Crystal & Symmetry & System & Theory & Remark & Result \\
\hline
LaScPt2Ge2 & P-3m1 & (10-10) surface, 11.3 Å film & DFT-r2SCAN & - & work function Φ 4.72 eV \\
tetragonal Al2Ag2La & P4/nmm, No. 129 & neutral aluminum-site vacancy (5-fold site), 40-atom cell, from the pure elements & DFT-HSE06 & doubtful: it includes the strain energy of another functional's geometry & defect formation energy 1.42 eV \\
tetragonal AuCuCs2Cl2Br4 & I4/mmm, No. 139 & - & PET-MAD-S 1.6+D3(BJ) (machine-learned potential) & without LO-TO splitting & ω_max(Γ) 383 cm⁻¹ \\
tetragonal Co2ScBSi & I4mm, No. 107 & - & DFT-r2SCAN & - & a 3.620 angstrom; cell parameter along the c axis 8.872 angstrom; density ρ 5.763 g/cm³; mean nearest-neighbour (NN) spacing 2.216 angstrom; shortest interatomic distance d_min 2.056 angstrom \\
Nb5Te4 & I4/m & Se substituting for Te, 1 in 12 & rev-vdW-DF2 & doubtful: it includes the strain energy of another functional's geometry & energy of substitution -0.70 eV \\
monoclinic H2MnAsO5 & C2/c, No. 15 & - & DFT-HSE06 & not the ground state & calculated maximum bandgap in the neighbourhood of the Fermi energy 3.223 eV; calculated occupied-unoccupied gap 3.223 eV; maximum site-projected spin moment 3.476 μB \\
tetragonal FeZr2Si2 & P4/mbm, No. 127 & (100)-oriented surface, 12.3 Å film & BEEF-vdW & - & work function Φ 3.93 eV \\
hexagonal SnGa2Au2 & P6_3/mmc, No. 194 & (0001)-oriented surface, 12.8 Å film & r2SCAN+SOC & - & work function Φ 4.22 eV \\
orthorhombic AlRu2LaO6 & Pmn2_1, No. 31 & (110)-oriented surface, 8.9 Å film & DFT-r2SCAN & - & electron affinity (EA) 3.88 eV \\
AuGaS2 & Cc & (010) surface, 16.8 Å film & HISS & doubtful: it includes the strain energy of another functional's geometry & surface energy per unit area 0.30 J m-2 \\
orthorhombic Pd2B & Pnnm, No. 58 & (110)-oriented surface, 6.9 Å film & vdW-DF & - & DOS within ~0.2 eV of EF 0.334 states/eV per atom \\
Sc2InGaN4 & R3m & Sn substituting for In, 1 in 4 & DFT-HSE06 & - & calculated maximum bandgap in the neighbourhood of the Fermi energy 1.796 eV; calculated occupied-unoccupied gap 0.000 eV \\